Calculated properties

compound, symmetry, system, theory, remark, result
monoclinic hafnium zirconate, #7, "C_O–C_O pair, polar orthorhombic phase, Hf and Zr in alternate (001) planes, charge +2, at a 3-fold site of O, C1 symmetry, local vibrational mode: the only one, mainly a stretch of C-C", r²SCAN, "its lab check passed, but had no case like this", harmonic vibrational wavenumber 1897 cm⁻¹; harmonic frequency with both ¹²C atoms of the defect replaced by ¹³C 1822 cm⁻¹
chlorine-terminated Si(111) surface, -, "reaction SiCl2(g) + Cl* → SiCl3* (insertion in a surface bond) at a surface Si atom, surface cell area 1.15 nm²", HSE06-D3(BJ)//r2SCAN+rVV10, not checked against measurements, reactant adsorption energy (negative if bound) -0.35 eV; reaction energy from separated reactants to product -0.99 eV
gas-phase reaction Ta(OtBu)5 + H2O → Ta(OH)(OtBu)4 + tBuOH, -, -, r2SCAN-D4//PBE0-D3(BJ), not checked against measurements, reaction enthalpy at 298 K -0.4 kJ mol⁻¹
Ru(0001) with 1.0 Cl per nm² on its terrace, -, "etch step *RuO + *Cl → RuOCl(g) (the Ru is an adatom, and takes Cl from the terrace), 1.01 nm² cell", rev-vdW-DF2//r2SCAN+rVV10, not checked against measurements; a higher saddle may lie on the way; a structure isn't fully relaxed; its electronic state is in doubt; the open-shell product is less sure, "overall barrier height with desorption, max(Ej − Ei) for state j after state i 5.56 eV"
amorphous InGaZnO4 (a-InGaZnO4), -, "O atom (bonded to 1 In and 3 Zn; 3.81 Å from the defect) at an O vacancy (charge +2; the missing O was bonded to 1 Ga and 2 Zn; nearest metals Zn at 1.9 Å, Ga at 2.1 Å, Zn at 2.6 Å, Zn at 2.8 Å and Zn at 3.3 Å)", HSE06 on r2SCAN geometries, such values missed their lab check; a learned potential made the glass, oxygen-17 quadrupolar coupling C_Q 3.74 MHz
amorphous oxide of In and Ga in the atomic ratio 3:1, -, "Ga atom (neighbours O at 1.81, 1.83 and 1.89 Å; nearest metal In at 2.97 Å; 1.86 Å from the defect) with the most spin in its sphere at an O vacancy (charge +1; the missing O was bonded to 3 In and 1 Ga; nearest metals Ga at 1.9 Å, In at 2.1 Å, In at 2.4 Å, In at 2.5 Å and In at 3.7 Å)", LAK on r2SCAN geometries, not checked against measurements; a learned potential made the glass; the isotropic part lacks core polarization; this form is never the stable one in HSE06, ⁶⁹Ga isotropic HFC constant 1025 MHz; smallest-magnitude principal component of the ⁶⁹Ga HFC tensor 966 MHz; intermediate-magnitude principal component of the gallium-69 hyperfine interaction 969 MHz; principal ⁶⁹Ga hyperfine coupling constant of largest magnitude 1139 MHz
wurtzite-structure AlN containing 8.33 at.% indium and 8.33 at.% lanthanum relative to total cations, -, "fully relaxed, single Al40In4La4N48 SQS, single domain", HSE06, not checked against measurements, C11 324 GPa; C12 133 GPa; C13 107 GPa; C33 323 GPa; C44 90 GPa
antipolar orthorhombic (Pbca) HfO2 doped with 3.12 cat.% Si, -, "no applied stress, one SQS realization with cell contents Hf31SiO64", LDA, not checked against measurements, "min(apc, bpc, cpc) 4.938 Å; intermediate-length cell edge in the pseudocubic setting 4.998 Å; length of the longest pseudocubic cell edge 5.160 Å"
a-HfO2 (6.7 OH/nm²), -, "reaction O-H* + Hf(NMe2)4 → O-Hf(NMe2)3* + HNMe2 (Hf(NMe2)4 = tetrakis(dimethylamido)hafnium) at a full inhibitor layer of trimethoxy(propyl)silane (bound by Si(nPr)(OMe)3 + H* → SiC5H13O2* + CH4O; 2.5 per nm²), 10 Pa gas pressure, 1.19 nm² cell", transition-state theory on HSE06-D3(BJ)//r2SCAN+rVV10, not checked against measurements; an unconfirmed saddle; one patch of a glass that a learned potential made; with estimated vibrations, "Arrhenius activation energy of the reaction from the adsorbed state at 250 °C 2.72 eV; log10(k/s⁻¹) from the adsorbed state at 250 °C -16.3; log10 kr (reverse reaction, kr in s⁻¹) at 250 °C 4.9; decadic logarithm of the reaction probability per incident molecule at 250 °C -29.8"
hydroxyl-covered monoclinic ZrO2(-111) with a bridging OH density of 4.5 × 10¹⁴ cm⁻², -, "O atom (in C2H3O2; bonded to C; accepting 2 H bonds from O) of reacted acetic acid (split into C2H3O2 (on Zr) and H (on O)), θ = 0.75 nm⁻²", PBEsol ΔSCF on r2SCAN+rVV10 geometries, "its lab check passed, but had no case like this; other products may be lower", oxygen 1s ionisation energy referred to the adsorbate-free surface's vacuum level after calibration against a single measured line 536.54 eV; O 1s CLS relative to the substrate component 1.71 eV
Sc vacancy on the Al/Sc-terminated (211) surface of L1_2 Al3Sc, -, "without reconstruction, thermodynamically most stable termination", PBEsol, not checked against measurements, E_f^eff at 300 °C (relative to stoichiometric bulk) 0.57 eV
"nitrogen-doped polar orthorhombic ZrO2 (space group Pca2_1), N on 3.12% of anion sites, compensating V_O on 1.56% of O sites", -, "Zr32O61N2 periodic cell, no epitaxial constraint, relaxed lattice", r2SCAN+rVV10, -, effective coordination number around Zr 6.7; mean bond length of zirconium atoms 2.146 Å; effective coordination number around O 3.4; mean bond length of oxygen atoms 2.146 Å; effective coordination number around N 3.8; mean bond length of nitrogen atoms 2.137 Å